{"formula": "zinc-blende AlAs", "case": "O in an interstitial position, zero net charge", "xc": "r2SCAN", "d(O–Al) to the closest Al atom [Å]": 1.69, "d(O–As) to the closest As atom [Å]": 1.77, "2nd shortest O-As interatomic distance around O [Å]": 3.01, "2nd shortest O-Al interatomic distance around O [Å]": 3.04, "distance between O and its 3rd closest Al neighbor [Å]": 3.11}
{"formula": "wurtzite AlN", "sg": "P63mc", "case": "N-site O, defect charge -1, O relaxes away from the ideal site", "xc": "HSE06", "shortest O–Al distance among the neighbors of O and of its initial site [Å]": 1.75, "O–Al stretching force constant for the nearest Al among the neighbors of O and of its initial site [eV/Å²]": 15.3, "oxygen–aluminum separation (2nd–3rd closest Al atoms neighbouring O or its initial position) [Å]": 1.83, "longitudinal force constant between O and each of the 2nd to 3rd nearest Al atoms neighboring it or its starting site [eV/Å²]": 8.9, "oxygen–aluminum separation for the 4th closest Al in the combined coordination environment of O and its unrelaxed site [Å]": 2.80, "O–Al bond-stretching force constant (4th closest Al atom among the neighbours of O and of its original site) [eV/Å²]": 0.5}
{"formula": "zinc-blende AlP", "sg": "F-43m", "case": "O on P's site, charge +1, O relaxed off the site", "xc": "PBEsol", "distance r(O–Al) to the 3 nearest Al atoms adjacent to O or to its site before relaxation [Å]": 1.93, "k_stretch(O–Al) for the 3 nearest Al neighbouring O or its starting site [eV/Å²]": 3.7, "oxygen–aluminum separation for the 4th closest Al in the combined coordination environment of O and its unrelaxed site [Å]": 3.40, "O–Al bond-stretching force constant (4th closest Al atom among the neighbours of O and of its original site) [eV/Å²]": -0.7}